Calculated properties

formula & symmetry & method & result \\
\hline
tetragonal CsRb$_2$TeF & #123 & r2SCAN+rVV10 & abs(C$_Q$) for Rb 13.3 MHz; Rb NQR frequency ν$_{NQR}$ (highest line) 6.63 MHz; electric field gradient (EFG) V$_{zz}$ at tellurium nuclei 6.26 ×10²¹ V/m²; tellurium electric field gradient (EFG) asymmetry parameter 0.00; electric field gradient (EFG) V$_{zz}$ at fluorine nuclei -1.31 ×10²¹ V/m²; fluorine electric field gradient (EFG) asymmetry parameter 0.00 \\
monoclinic Ba$_4$Pd$_2$Ag$_5$ & #10 & DFT (r2SCAN) & ε″ (interband, 3 eV) 7.4; ε″ (interband, 5 eV) 3.4 \\
monoclinic LiPuI$_4$ & #10 & r2SCAN+rVV10 shifted to the HSE06 gap & E$_{onset}$ (direct absorption, α = 1/μm) 2.96 eV; calculated blueshift of the absorption onset from the bandgap 0.24 eV; E$_{onset}$ (direct absorption, α = 10/μm) 4.90 eV; direct optical absorption coefficient α at λ = 589 nm 0.00 per μm; maximum theoretical PV efficiency for a 0.5-micrometer-thick absorber (direct absorption only) 3.3 % \\
monoclinic K$_2$TlMoF$_6$ & #14 & r2SCAN+U & effective mass of holes at 11° to the ab-plane normal 3.6 m_e; m*$_h$,b 8.4 m_e; hole effective mass at 11° from the a axis 9.9 m_e \\